With rev-vdW-DF2, we obtain for the reaction Ni(CH2CHCH2)(Cp)* → Ni(Cp)* + CH2CHCH2* on Al/Ni-terminated NiAl(110) precovered with 5.3 CH3 per nm² (0.94 nm² cell) (remark: DFT didn't follow the whole path) a Ni-C distance in the transition state (breaking bond) of 1.97 Å, a magnitude of the transition state's imaginary frequency (rigid slab) of 127 cm-1, a net Bader charge on the adsorbate in the transition state of -0.12 e and a zero-point correction to the forward barrier of -0.06 eV.
With rev-vdW-DF2, we obtain for the reaction NiCp(NO)* + H* → Ni(NO)* + CpH* on Ni-terminated δ-Ni2Si(100) (axes b < a < c) precovered with 7.6 H per nm² (1.05 nm² cell) (remark: the surface itself rearranges; the layer rearranges into a higher form than its reference, and a lower one may exist; the barrier may be too low, as DFT didn't follow the whole path; DFT didn't follow the whole path) a Ni-C distance in the transition state (breaking bond) of 2.02 Å, a C-H distance in the transition state (forming bond) of 1.50 Å, a magnitude of the transition state's imaginary frequency (rigid slab) of 849 cm-1, a net Bader charge on the adsorbate in the transition state of -0.47 e and a zero-point correction to the forward barrier of -0.05 eV.